First-principles data

Crystal	Symmetry	Theory	Heat of formation [eV per atom]
Li2Cu2In8As3PS8	Pm	r2SCAN	-0.7